Computed values

LDA gives a perovskite cell of 4 SrTiO₃ units with 1 of its titanium atoms replaced by hafnium ((111) film clamped to the lattice of SrRuO3, space group P1, pseudocubic axes a ≤ b ≤ c) (remark: the same calculation in r2SCAN+rVV10 missed its lab check; for one orientation of the dopants; the cell is polar, so this may be a frozen ferroelectric's response; r2SCAN+rVV10 missed a lab check of how strain shifts anatase's soft mode; omits the quantum motion that keeps real SrTiO3 non-polar) a soft-mode frequency along a of 52 cm-1, a soft-mode frequency along b of 72 cm-1, a soft-mode frequency along c of 137 cm-1, a soft-mode share of the ionic permittivity along a of 0.21, a soft-mode share of the ionic permittivity along b of 0.17 and a soft-mode share of the ionic permittivity along c of 0.19. r2SCAN+rVV10 gives monoclinic HfO₂ (P21/c) alloyed with C at 3.12% of the metal sites (fully relaxed, single Hf₃₁CO₆₄ SQS) a mean Born effective charge of C of 2.66 e, a mean Born effective charge of Hf of 5.11 e and a mean Born effective charge of O of -2.52 e. transition-state theory on r2SCAN+rVV10 predicts that the reaction C4H7O* → C3H7* + CO* at a full inhibitor layer of butanal (bound by butanal → C4H7O* + H*; 3.8 per nm²) on bare TiSi₂(001) in the C54 phase (lateral cell area: 1.57 nm²) (remark: this method missed its lab check on layers' densities and losses; the products may lie far above their lowest places; the slab has a lower form) has a log10 of the reverse rate constant in s⁻¹ (250 °C) of 11.8. r²SCAN predicts that W migration by the vacancy mechanism in MoN (space group Pnma) (on Mo's site, paired with a vacancy of Mo, axes b < c < a) has a Bader charge of W (in the lowest state) of 1.86 e, a magnetic moment of W (in the lowest state) of 0.0 μB, a relaxation volume (in the lowest state) of -4.9 Å³, a shortest W-N distance (in the lowest state) of 2.12 Å and a shortest W-Mo distance (in the lowest state) of 2.59 Å. PBEsol predicts that polar orthorhombic (Pca21) Hf0.5Zr0.5O2 with Al on 12.5% of the cation sites and Ta on 12.5% of the cation sites (stress-free, one quasi-random Hf12Zr12Al4Ta4O64 cell) (remark: not checked against measurements) has a lattice constant a of 5.270 Å, a lattice constant b of 4.955 Å and a lattice constant c of 5.017 Å. LC-ωPBE-D3(BJ)/SMD//B3LYP-D4 with no outer waters gives the aqueous conversion of [Ge(C6H6O7)(OH)2(H2O)] (trigonal bipyramidal, singlet, ligand bound by 1 alcohol O and 1 carboxyl O, protonated at carboxyl O ×2) to [Ge(C6H6O7)(OH)2] (tetrahedral, singlet, ligand bound by 1 alcohol O and 1 carboxyl O, protonated at carboxyl O ×2) (balanced by liquid water; ligand, in any protonation state: citrate) (remark: not checked against measurements) a standard Gibbs energy change at 25 °C of -2.8 kJ/mol. r²SCAN predicts that an O atom (bonded to 3 In and 1 Ga; to 2 In and 1 Ga without the defect; 3.22 Å from the defect) at an O vacancy (charge 0; the missing O was bonded to 3 In and 1 Ga; nearest metals In at 1.7 Å, Ga at 1.7 Å, In at 2.6 Å, In at 2.8 Å and In at 3.5 Å) in amorphous InGaZnO_x (In/Ga/Zn molar ratio 3/1/1) (remark: such values missed their lab check; a learned potential made the glass) has a quadrupole coupling C_Q of ¹⁷O of -3.08 MHz and a field-gradient asymmetry η of 0.77. HSE06 on r2SCAN geometries gives an O atom (bonded to 1 Ga and 3 Zn; 3.22 Å from the defect) at an O vacancy holding one H (charge -1; as H on metal; the missing O was bonded to 2 Ga and 1 Zn; nearest metals Zn at 1.6 Å, Ga at 1.8 Å, Zn at 3.0 Å, Ga at 3.2 Å and Zn at 3.3 Å) in gallium zinc oxide (amorphous, 1 Ga per 2 Zn) (remark: such values missed their lab check; a learned potential made the glass; metals trap two of the electrons, and in HSE06 such forms are almost never as stable as charge +1) a quadrupole coupling C_Q of ¹⁷O of 3.07 MHz. r2SCAN+rVV10 gives the band of the C-H stretch of CH2 bonded to C and N (the higher in wavenumber of 2 such; one mode per cell) at the reacting site after the step O-H* + Hf(NEtMe)4 → O-Hf(NEtMe)3* + HNEtMe on amorphous SiO₂ with 4.1 OH/nm² (lateral cell size 1.5 nm²) (remark: one small patch, and a learned potential made the glass; the product may have lower forms) a mean length of the stretching bonds of 1.100 Å and a Cartesian force constant between the bond's two atoms (along the bond) of 27.7 eV/Å². rev-vdW-DF2 predicts that adsorbed atomic H on Si-terminated, (112)-oriented tetragonal MoSi₂ predosed with Cl to a coverage of 8.1 × 10¹⁴ atoms/cm² (simulation cell of 1.24 nm² in the surface plane) (remark: the surface itself rearranges; the layer has a lower arrangement that the search missed; may include a further rebuilding of the surface) has a net Bader charge on the adsorbate of -0.35 e, a work function change on adsorption of -0.04 eV and a highest harmonic wavenumber of the adsorbate of 1724 cm-1. one-shot HSE06 on r2SCAN+rVV10 orbitals and geometries gives the 5-cation-layer rutile (P42/mnm) TiO₂(101) slab in vacuum (unpassivated) (remark: this method missed its lab check; the k-mesh can miss a band edge) an ionisation energy (from the bulk band edge, mean of both faces) of 7.47 eV. transition-state theory with Eckart tunneling on ωB97M-V//ωB97X-D3(BJ) gives the vapor-phase conversion of PtCl₂(CO)₂ and CH₃ into PtCl(CO)₂ and CH₃Cl by an abstraction mechanism (remark: not checked against measurements; strong spin-orbit coupling is left out) a log10 of the reaction probability per collision (100 °C, high-pressure limit) of -10.1, a log10 of the reaction probability per collision (200 °C, high-pressure limit) of -8.6, a log10 of the reaction probability per collision (300 °C, high-pressure limit) of -7.6 and a log10 of the reaction probability per collision (400 °C, high-pressure limit) of -6.9. transition-state theory on optB88-vdW//r2SCAN+rVV10 (no better than guessing on published processes) predicts that the initial uptake of triisobutylaluminium with no inhibitor on bare Mo(110) as against amorphous SiO₂ with 4.1 × 10¹⁴ OH/cm² (p_precursor = 10 Pa) (remark: r2SCAN+rVV10 missed its lab check on sticking probabilities; first steps on ideal surfaces, not a film's selectivity; one patch of a glass that a learned potential made; the slab has a lower form; this approach missed its lab check on selectivity; uptake on Mo(110) may be too high) has a log10 of the uptake rate on Mo(110) over that on SiO2 (150 °C) of 0.0, a log10 of the uptake rate on Mo(110) over that on SiO2 (250 °C) of 0.0 and a log10 of the uptake rate on Mo(110) over that on SiO2 (350 °C) of 0.0. RPBE + transition-state theory with r2SCAN vibrations predicts that Ru vacancy pair in ruthenium (space group #194) (remark: the same calculation in r2SCAN missed its lab check on diffusion in compounds, but not in pure metals) has a log10 of the defect's own diffusion coefficient in cm²/s at 300 °C (along c) of -12.8. r2SCAN+rVV10 gives polar orthorhombic (Pca21) Hf0.5Zr0.5O2 with Ce on 9.38% of the cation sites (stress-free, one quasi-random Zr15Hf14Ce3O64 cell, uniform polarization reversal through the tetragonal structure) a volume per cation site (at the transition state) of 34.24 Å³ and a theoretical band gap (at the transition state) of 2.5 eV. ωB97M-V without VV10//ωB97X-D3(BJ) gives gaseous Co(OH) (name: hydroxocobalt) (remark: spin-contaminated) a dipole moment of 3.33 D. LAK on r2SCAN geometries predicts that an O atom (bonded to 1 In, 2 Ga and 1 Zn at 1.83 to 2.35 Å) in amorphous InGaZnO4 of low density (4.75 g/cm³) (defect-free, quenched sample 7) (remark: such values missed their lab check; a learned potential made the glass) has a quadrupole coupling C_Q of ¹⁷O of -3.57 MHz. r2SCAN+rVV10 gives one K atom on free-standing monolayer 1H-WSe2 with O in place of one Se of the upper face (where it lands from above) (remark: this method missed its lab check) a height above the sheet's mid-plane of 3.56 Å. B3LYP-D4/C-PCM gives the first intermediate in the aqueous cleavage of the Si-Si bond of SiH2F-SiH3 (a cluster model of silicon) by HF2⁻ (3 further explicit waters, etchant at 1 mol/L, associative path; at this point: adduct) a Si-Si distance (bond to the leaving group) of 2.357 Å. RPBE on rescaled rev-vdW-DF2 geometries predicts that Ni in place of one Al atom in the top plane of the Al-terminated θ-CuAl2(001) surface (remark: the same calculation in rev-vdW-DF2 missed its lab check on pure metals) has a substitution energy (Ni taken from ferromagnetic solid Ni, Al returned to solid Al) of -0.14 eV and a segregation energy (from the like site 4.7 Å deep, negative if this site is favored) of -0.07 eV. B2GP-PLYP-D3(BJ)//ωB97X-D3(BJ) predicts that the gas-phase dissociation TaCl3Br → TaCl2Br + Cl (remark: not checked against measurements; a ground state's spin is unsure) has a bond dissociation energy at 0 K of 4.53 eV. PBE0-D3(BJ) predicts that the gas-phase reaction LaCl3(NCMe) → LaCl3 + MeCN (NCMe: acetonitrile) (remark: not checked against measurements) has a bond dissociation enthalpy at 298 K of 103.8 kJ/mol and a reaction entropy at 298 K and 1 bar of 123 J/(mol K). LAK predicts that SnNiSc (space group #189) (geometry optimized at the r²SCAN level) has a ballistic conductance per area (across the (0001) plane) of 0.524 ×10¹⁵ S/m², a ballistic conductance per area (across the (10-10) plane) of 0.0794 ×10¹⁵ S/m², a ballistic conductance per area (across the (11-20) plane) of 0.0770 ×10¹⁵ S/m² and a ballistic conductance per area (across the (10-11) plane) of 0.456 ×10¹⁵ S/m². transition-state theory on optB88-vdW//r2SCAN+rVV10 gives the reaction Hf(NMe2)4 → HfC8H24N4(H)* (in which the surface's O-H bond parts, with what it took from the surface in brackets; Hf(NMe2)4 = tetrakis(dimethylamido)hafnium) at a full inhibitor layer of 3-hexyne (bound by hexyne + H* → C6H11*; 2.5 per nm²) on amorphous HfO₂ with 6.7 OH/nm² (1.19 nm² periodic slab, gas held at 10 Pa) (remark: not checked against measurements; one patch of a glass that a learned potential made; with estimated vibrations) a log10 of the rate constant of the reaction from the adsorbed state in s⁻¹ (250 °C) of 0.4.